Computed values

According to scalar-relativistic CCSD(T), a free pair of neutral scandium and zinc atoms (lowest electronic state found, relative to the separate atoms) (remark: not checked against measurements) has an interaction energy at a separation of 1.1 Å of 57.92 eV, an interaction energy at a separation of 1.2 Å of 38.69 eV, an interaction energy at a separation of 1.3 Å of 26.44 eV, an interaction energy at a separation of 1.4 Å of 18.38 eV, an interaction energy at a separation of 1.5 Å of 12.89 eV and an interaction energy at a separation of 1.6 Å of 9.243 eV.
At the scalar-relativistic r2SCAN level, a free pair of neutral potassium and tin atoms (lowest electronic state found, relative to the separate atoms) (remark: not checked against measurements) shows an interaction energy at a separation of 1.2 Å of 75.04 eV, an interaction energy at a separation of 1.3 Å of 51.98 eV, an interaction energy at a separation of 1.4 Å of 35.99 eV, an interaction energy at a separation of 1.5 Å of 24.97 eV, an interaction energy at a separation of 1.6 Å of 17.40 eV and an interaction energy at a separation of 1.8 Å of 8.559 eV.